Computed values

## monoclinic HfO2 (No. 14), Ag_Hf, charge -1, atom: Ag with 4 O at 1.96 to 2.04 Å, part of the defect
r²SCAN ΔSCF results
remark: such values missed their lab check, which had only other elements; less sure, as charge may have moved towards the hole
Ag 3d XPS chemical shift vs. Ag on the Hf site (q = -3): 4.14 eV
final-state contribution to the Ag 3d core-level shift relative to Ag on the Hf site in charge state -3: -2.04 eV

## ZnO, Ag_Zn–Zn_i center, charge +1, atom: Ag with 5 O at 2.12 to 2.59 Å and 5 Zn at 2.40 to 2.66 Å, part of the defect
PBEsol ΔSCF on r²SCAN geometries results
remark: such values missed their lab check, which had only other elements
Ag 3d XPS chemical shift vs. Ag on the Zn site (q = -1): 2.22 eV

## monoclinic ZrO2 (No. 14), Ag_Zr, charge -1, atom: Ag with 4 O at 1.96 to 2.04 Å, part of the defect
r²SCAN ΔSCF results
remark: such values missed their lab check, which had only other elements; less sure, as charge may have moved towards the hole
Ag 3d XPS chemical shift vs. Ag on the Zr site (q = -3): 4.03 eV
final-state contribution to the Ag 3d core-level shift relative to Ag on the Zr site in charge state -3: -1.92 eV